Computed values

TASK run on interstitial H defect in the near-interface region of model 2 of the SiO2/Si(001) stack, d = 0.1 Å into Si from interface 2, 2-fold Si coordination for q = +1, 1-fold for q = -1 (remark: one site in one model; the same calculation in HSE06 missed its lab check) finished: transition level above valence band of Si (0/-1) = 0.96 eV